First-principles data

Calculations on brownmillerite-type Sr2MnGaO5 with r2SCAN+U yield a spontaneous polarisation of 30.8 μC/cm² and a switching barrier upper bound of 65.3 meV/atom. Calculations on Ca2ZnCrN4 (space group Pmn21) with r²SCAN yield a spontaneous polarisation of 11.9 μC/cm², a switching barrier upper bound of 1.5 meV/atom, a polar well depth upper bound of 1.5 meV/atom, an ideal switching field upper bound of 2.3 MV/cm and a non-polar reference's energy above the crystal of 1.5 meV/atom. With r²SCAN, we obtain for α-Ca(BH4)2 (space group Fddd) a spontaneous polarisation of 0.0 μC/cm². Calculations on BiInO3 (space group C2/c) with r²SCAN yield a spontaneous polarisation of 0.0 μC/cm². Calculations on LiNbO3-type LiOsO3 (space group R3c) with r²SCAN yield a spontaneous polarisation of 26.2 μC/cm², a switching barrier upper bound of 6.7 meV/atom, a polar well depth upper bound of 6.7 meV/atom, an ideal switching field upper bound of 6.5 MV/cm and a non-polar reference's energy above the crystal of 6.7 meV/atom. With r²SCAN, we obtain for In2AlN3 (space group Cmc21) a spontaneous polarisation of 113 μC/cm², a switching barrier upper bound of 176 meV/atom, a polar well depth upper bound of 176 meV/atom, an ideal switching field upper bound of 32.9 MV/cm and a non-polar reference's energy above the crystal of 176 meV/atom. Calculations on ZnIn2S4 (space group P63mc) with r2SCAN+rVV10 yield a spontaneous polarisation of 21.1 μC/cm², a switching barrier upper bound of 25.8 meV/atom, a polar well depth upper bound of 25.8 meV/atom, an ideal switching field upper bound of 29.8 MV/cm and a non-polar reference's energy above the crystal of 25.8 meV/atom. With r2SCAN+rVV10, we obtain for MgCdTe2 (space group Pmc21) a spontaneous polarisation of 43.9 μC/cm², a switching barrier upper bound of 119 meV/atom, a polar well depth upper bound of 119 meV/atom, an ideal switching field upper bound of 29.3 MV/cm and a non-polar reference's energy above the crystal of 119 meV/atom. Calculations on HgGeSe (space group Pmn21) with r2SCAN+rVV10 yield a spontaneous polarisation of 31.3 μC/cm², a switching barrier upper bound of 29.5 meV/atom, a polar well depth upper bound of 7.7 meV/atom, an ideal switching field upper bound of 10.0 MV/cm and a non-polar reference's energy above the crystal of 29.5 meV/atom. Calculations on Mg2InSbO6 (space group R3) with r²SCAN yield a spontaneous polarisation of 74.5 μC/cm², a switching barrier upper bound of 104 meV/atom, a polar well depth upper bound of 53.7 meV/atom, an ideal switching field upper bound of 70.7 MV/cm and a non-polar reference's energy above the crystal of 53.7 meV/atom. With r2SCAN+U, we obtain for NiSc2SnO6 (space group R3) a spontaneous polarisation of 90.1 μC/cm², a switching barrier upper bound of 170 meV/atom, a polar well depth upper bound of 50.2 meV/atom, an ideal switching field upper bound of 94.4 MV/cm and a non-polar reference's energy above the crystal of 50.2 meV/atom. Calculations on Ca2ZnO3 (space group Cmc21) with r²SCAN yield a spontaneous polarisation of 19.9 μC/cm², a switching barrier upper bound of 8.1 meV/atom, a polar well depth upper bound of 8.1 meV/atom, an ideal switching field upper bound of 6.9 MV/cm and a non-polar reference's energy above the crystal of 8.1 meV/atom. With r²SCAN, we obtain for LaSiBO5 (space group P3121) a spontaneous polarisation of 0.0 μC/cm². With r²SCAN, we obtain for La4O4S3 (space group Amm2) a spontaneous polarisation of 6.2 μC/cm², a switching barrier upper bound of 25.9 meV/atom, a polar well depth upper bound of 25.9 meV/atom, an ideal switching field upper bound of 53.4 MV/cm and a non-polar reference's energy above the crystal of 25.9 meV/atom. Calculations on Bi3ZrNbO9 (space group P21) with r²SCAN yield a spontaneous polarisation of 55.6 μC/cm², a switching barrier upper bound of 33.0 meV/atom, a polar well depth upper bound of 33.0 meV/atom, an ideal switching field upper bound of 10.2 MV/cm and a non-polar reference's energy above the crystal of 33.0 meV/atom. Calculations on Al2Se3 (space group Cc) with r²SCAN yield a spontaneous polarisation of 56.0 μC/cm², a switching barrier upper bound of 116 meV/atom, a polar well depth upper bound of 20.8 meV/atom, an ideal switching field upper bound of 49.3 MV/cm and a non-polar reference's energy above the crystal of 20.8 meV/atom. With r²SCAN, we obtain for YAuOS (space group P2221) a spontaneous polarisation of 0.0 μC/cm². Experiment gives PbZr0.5Ti0.5O3 (alloy) a spontaneous polarisation of 35.7 μC/cm² (film, on platinum, annealed at 700 C). Calculations on Pb2ZrTiO6 (space group I4mm) with r²SCAN yield a spontaneous polarisation of 82.0 μC/cm², a switching barrier upper bound of 24.1 meV/atom, a polar well depth upper bound of 24.1 meV/atom, an ideal switching field upper bound of 5.4 MV/cm and a non-polar reference's energy above the crystal of 24.1 meV/atom. In the lab, SrBi2Ta2O9 (Cmc21) shows a spontaneous polarisation of 19 μC/cm². With r²SCAN, we obtain for SrBi2Ta2O9 (space group Aea2) a spontaneous polarisation of 48.0 μC/cm², a switching barrier upper bound of 7.6 meV/atom, a polar well depth upper bound of 7.6 meV/atom, an ideal switching field upper bound of 4.2 MV/cm and a non-polar reference's energy above the crystal of 7.6 meV/atom. Calculations on Mg2TaMoO6 (space group R3) with r2SCAN+U yield a spontaneous polarisation of 66.5 μC/cm², a switching barrier upper bound of 60.8 meV/atom, a polar well depth upper bound of 26.9 meV/atom, an ideal switching field upper bound of 47.9 MV/cm and a non-polar reference's energy above the crystal of 26.9 meV/atom. With r²SCAN, we obtain for AgCrSe2 (space group R3m) a spontaneous polarisation of 0.7 μC/cm², a switching barrier upper bound of 29.2 meV/atom, a polar well depth upper bound of -29.2 meV/atom and a non-polar reference's energy above the crystal of -29.2 meV/atom. With r²SCAN, we obtain for ZnInF4 (space group P1) a spontaneous polarisation of 26.9 μC/cm², a switching barrier upper bound of 9.4 meV/atom, a polar well depth upper bound of 8.5 meV/atom, an ideal switching field upper bound of 12.8 MV/cm and a non-polar reference's energy above the crystal of 8.5 meV/atom. With r²SCAN, we obtain for Ba2Al2O5 (space group Imma) a spontaneous polarisation of 0.0 μC/cm². With r2SCAN+U, we obtain for Bi6VO8(PO4)2 (space group C2) a spontaneous polarisation of 31.3 μC/cm² and a switching barrier upper bound of 5.6 meV/atom.